Q: What does DD-RSH-CAM give for the point defect O(i) in O9Se2V2 (P21/c)?
A: The ε(4+/3+) − Ev is 0.09 eV, the Ec − ε(4+/3+) is 4.57 eV, the ε(1+/0) − Ev is 1.29 eV and the Ec − ε(1+/0) is 3.37 eV.

Task: estimate the HSE06 result for H2Mg5O6 (P-3m1).
Answer: calculated energy band gap of an isolated layer 3.82 eV

Q: What does HSE06 give for the point defect F(O) in alpha-divanadium pentoxide (site 4e at 0.25 0.1 0.49)?
A: The ε(1+/0) − Ev is 2.44 eV and the Ec − ε(1+/0) is 0.82 eV.

Q: What does r2SCAN give for GaS8V4 (100) (F-43m) (4 S termination above 2 V)?
A: The surface energy is 0.37 J m-2.

Task: estimate the r2SCAN result for the neutral point defect v(Ru) in RhRuS4 (P21/c) (Ru-rich).
Answer: ΔEf 1.22 eV

Task: estimate the r2SCAN with HSE06 band edges result for interstitial O in BaSn2O3 (C2/c) (remark: further charges may be stable).
Answer: ε(0/2-) − Ev 1.24 eV and Ec − ε(0/2-) 0.49 eV

Task: estimate the r2SCAN result for the (010) surface of Hf6C5 (C2/m) (ending in half a plane of Hf2C over Hf2C2).
Answer: displacement of surface hafnium atoms away from the middle of the slab -0.20 Å and displacement of surface carbon atoms away from the middle of the slab -0.17 Å

Task: estimate the r2SCAN result for a neutral Ga vacancy in In3GaO6 (Ia-3) (Ga-rich).
Answer: ΔEf 9.47 eV